| formula | case | theory | remark | result |
|---|---|---|---|---|
| Rh4 cluster on Mo(110) | unreacted with the surface | DFT-PBEsol | the same calculation in r2SCAN+rVV10 missed its lab check | energy of the heaped or upright form less the flat-lying form 2.82 eV |
| the reaction CH4* → CH3* + H* on Rh(111) precovered with 7.9 CH3 per nm² | 1.01 nm² cell | optB88-vdW//rev-vdW-DF2 | the same calculation in rev-vdW-DF2 missed its lab check on clean surfaces' barriers; the layer rearranges into a higher form than its reference, and a lower one may exist; the barrier may be too high, as the path starts above the reactants' lowest state; the search may have missed a lower arrangement of the layer | E_a of the reverse step, with the products adsorbed apart as the reference 0.40 eV |
| reaction Ni(CH2CHCH)(Cp)* → Ni(Cp)* + CH2CHCH* on Ni-terminated δ-Ni2Si(100) (axes b < a < c) | - | harmonic transition-state theory on optB88-vdW//rev-vdW-DF2 | the same calculation in rev-vdW-DF2 missed its lab check on barriers | log₁₀ of the forward rate constant k_f (s⁻¹) at 200 °C 9.4; log₁₀ of the forward rate constant k_f (s⁻¹) at 300 °C 10.1; log₁₀ of the forward rate constant k_f (s⁻¹) at 400 °C 10.6; log10 of the site-normalized backward rate constant in s⁻¹ at unit coverages, 300 °C 9.4 |
| t-phase ZrO₂ (P42/nmc) with 6.25% Y (cation-site basis) and 1.56% compensating O vacancies (O-site basis) | clamped to the polar phase's (111) plane at 0% biaxial strain, in its own lowest orientation, one quasi-random Zr30Y2O63 cell | DFT (LDA) | the same calculation in r2SCAN+rVV10 missed its lab check | one third of the trace of the static dielectric tensor at fixed strain 36.5; static permittivity normal to the film at fixed strain, with its fourfold axis at about 55° to the film's normal 34.5; ε_min^S (static, smallest principal value) 22.7; second-largest principal static permittivity at constant strain 42.0; largest principal static dielectric constant at fixed strain 44.6 |